| Crystal | Space group | Case | Method | DOS near EF (about ±0.2 eV) [states/eV per atom] | Average Fermi velocity [10⁵ m/s] |
|---|---|---|---|---|---|
| tetragonal MoCo2Ti | I-4m2, #119 | at a pressure of 10 GPa | DFT (LDA) | 1.042 | 2.599 |